First-principles data

crystal  space group  system  measured  functional  remark  result
HfZrO4  P4/nbm  -  -  r²SCAN  -  calculated minimum direct band gap 4.414 eV
alpha-chromium  -  -  shear modulus 115.4 GPa, Young's modulus 279 GPa (293 K), C11 347 GPa, C12 68 GPa (bcc, single crystal, 300 K, adiabatic)  AM05  -  DOS within ~0.2 eV of EF 0.662 states/eV per atom; average Fermi velocity 5.457 10⁵ m/s; arithmetic mean of the Voigt and Reuss shear moduli 141.6 GPa; VRH Young's modulus 367.0 GPa; elastic stiffness coefficient c11 557.0 GPa; elastic stiffness coefficient c12 171.2 GPa
CoAl2  P-3m1, no. 164  -  -  PBEsol  -  lowest zone-centre optic mode frequency (negative when imaginary) 174.5 cm-1
GeSi2N4  Pm, no. 6  under biaxial strain of -0.8% in the (001) plane  -  PBE0@PBE  -  calculated bandgap energy 5.9 eV
Mg2ScTaO6  Pmm2, no. 25  -  -  LDA  doubtful: it relaxed to a cell whose proportions differ from the given one's by over 8%  formation energy from the elements -3.1 eV/atom
SnSc2Se2Te2  -  sheet  -  rVV10  -  average in-plane Young's modulus of the sheet 89.71 N/m
InAl2N3  Cmc2_1, no. 36  uniaxial strain ε = -0.75% along [001]  -  PBEsol  -  calculated bandgap energy 1.5 eV
InGaPSb  R3m, no. 160  uniaxially strained by -2.4% along [0001], zero transverse strain  -  PBE  -  avg. NN distance rNN 2.568 angstrom; minimum distance from Ga to its nearest neighbors 2.546 angstrom; longest Ga–neighbour distance in the first coordination sphere 2.650 angstrom
ZrWTe8  P422, no. 89  -  -  PBE  -  unit-cell edge length a 6.607 angstrom; c-axis lattice parameter 7.029 angstrom; crystal density 7.012 g/cc; avg. NN distance rNN 2.874 angstrom
GaScN2  P3m1, no. 156  cell parameters taken from GaAlN2  -  HSE06  -  calculated bandgap energy 4.4 eV
AuScO2  P63/mmc  -  -  PBEsol  -  unit-cell edge length a 3.213 angstrom; c-axis lattice parameter 12.13 angstrom; crystal density 8.391 g/cc; longest O–neighbour distance in the first coordination sphere 2.105 angstrom
MgZnO2  R3m  +1% biaxial strain in the (0001) plane  -  MACE-MPA-0 (machine-learned potential)  -  lowest zone-centre optic mode frequency (negative when imaginary) 119.6 cm-1
In3Al2As5  R3m  -  -  r²SCAN  -  calculated bandgap energy 0.7 eV
cubic strontium stannate  -  -  -  r²SCAN  -  formation energy from the elements -2.5 eV/atom
tin dioxide  -  isolated sheet  -  PBEsol  -  ionisation energy 8.4 eV
TaNbCSi  R3m, no. 160  -  -  r²SCAN  -  cell volume per atom 14 Å^3/atom